First-principles data

HfCu₃S₄ in P-43m was studied in DFT (r2SCAN), where its volume equals 21.2 Å³ per atom. Within r2SCAN+SOC, Ba₂Cu₂CoO₂Se₂ in I4/mmm is found to have a density of states within about 0.2 eV of the Fermi level of 0.382 states/eV per atom, a largest spin moment on one atom of 2.024 μB and a largest orbital moment on one atom, in size of 0.106 μB.